Simulation summary

formula, case, method, remark, local s spin magnetization inside the PAW sphere [electrons], atomic p spin population (PAW sphere) [electrons]
amorphous InGaZnO4 (cooled at 270 K/ps), "O atom (neighbours Zn at 1.90 Å (which has 3 O), Zn at 2.03 Å (4 O), In at 2.15 Å (3 O), Zn at 2.19 Å (5 O); 2.53 Å from the defect) at an O vacancy (charge +1; the missing O was bonded to 1 In and 3 Zn; nearest metals In at 1.6 Å, Zn at 1.9 Å, Zn at 2.3 Å, Zn at 2.4 Å and Ga at 3.6 Å)", HSE06 on r2SCAN geometries, a learned potential made the glass; this form is never the stable one in HSE06, 0.006, 0.081